Compound; Space group; Theory; Result
MgNa₆S₄; P6₃mc; r²SCAN shifted to the HSE06 gap; "static refractive index n(0) 1.88; electronic dielectric constant 3.52; refractive index at 589 nm 1.94; optical birefringence (λ → ∞) 0.008; birefringence at 589 nm 0.008; Abbe's number 18"
VRbCs₂Cl₆; Fm-3m; r²SCAN+U+rVV10 shifted to the HSE06 gap; "static refractive index n(0) 1.67; electronic dielectric constant 2.80; refractive index at 589 nm 1.70; Abbe's number 34; direct absorption edge (α = 1 μm⁻¹) 3.20 eV; calculated absorption onset energy minus bandgap 0.14 eV"